Simulation summary

- NiH (Fm-3m): LDA (VWN) density of states within about 0.4 eV of the Fermi level 0.536 states/eV per atom
- MnFe2Ni9 (P-3m1, trigonal): MACE-MPA-0 (machine-learned potential) formation energy -0.10 eV per atom
- chalcopyrite copper indium selenide: HSE06+D3(BJ) (remark: doubtful: differences from other cells or methods may come from unequal k-meshes, smearings or other settings) calculated smallest direct gap 0.666 eV [lab value: band gap = 1.0 eV (chalcopyrite, direct)]
- (110) HfSiTe4 surface (Cmc2_1, orthorhombic), 11.4-Å-thick slab: PET-MAD-S 1.6 (machine-learned potential) surface energy 0.64 J/m²